Calculated properties

DFT (r2SCAN) predicts that BaPbTi2O6 [I4mm] has a shear modulus of 56 GPa and a tensile modulus of 139 GPa.
DFT (r2SCAN) predicts that Tl4Ca3O9 [#12] has a shear modulus of 43.5 GPa and a tensile modulus of 117 GPa.
DFT (PBE) gives FeP4 [C2221] a shear modulus of 119 GPa and a tensile modulus of 278 GPa.
DFT (r2SCAN) predicts that LiTa2NSe2 [R-3m] has a shear modulus of 85.4 GPa and a tensile modulus of 209 GPa.
r2SCAN+rVV10 gives Pb2ThXeO4 [#123] a shear modulus of 21 GPa and a tensile modulus of 50 GPa.
DFT (r2SCAN) predicts that Ti4Ru7Sn4 [#215] has a shear modulus of 100 GPa and a tensile modulus of 257 GPa.
DFT (r2SCAN) predicts that Cu2S [#225] (no spin) has a shear modulus of 23 GPa and a tensile modulus of 64 GPa.
r2SCAN+rVV10 predicts that RbAuS [#15] has a shear modulus of 4 GPa and a tensile modulus of 11 GPa.
DFT (r2SCAN) gives SnNbS2 [P63/mmc] a shear modulus of 32 GPa and a tensile modulus of 85 GPa.
DFT (PBE) predicts that Pd7Ga [#187] has a shear modulus of 32.8 GPa and a tensile modulus of 92 GPa.
DFT (r2SCAN) predicts that Pt8B [#225] has a shear modulus of 28 GPa and a tensile modulus of 82 GPa.
DFT (r2SCAN) gives NiAuSnBi [P21/m] a shear modulus of 32 GPa and a tensile modulus of 87 GPa.